Task: estimate the DFT-PBEsol result for UBi2O6 (P-3m1, trigonal) (+0.5% biaxial strain in the (0001) plane).
Answer: energy relative to the unstrained cell 0.530 meV/atom and mean in-plane stress, positive in tension 1.221 GPa

Task: estimate the DFT (r2SCAN) result for PuGaSn (P6/mmm).
Answer: reflectance at 589 nm 60.21 %, refractive index at 589 nm 3.851, extinction coefficient at 589 nm 3.896, refractive index at 193 nm 0.984 and extinction coefficient at 193 nm 2.366

Q: What does DFT (r2SCAN) give for W2FePt9 (P4/mmm)?
A: The density is 19.92 g/cm³, the mean distance to the nearest neighbour is 2.741 Å, the lattice constant a is 3.937 Å, the lattice constant c is 11.72 Å and the mean distance from the W site to its 12 nearest neighbours is 2.776 Å.

Task: estimate the vdW-DF2 result for Sr6IrO (P-31m, trigonal).
Answer: volume 39.6 Å³ per atom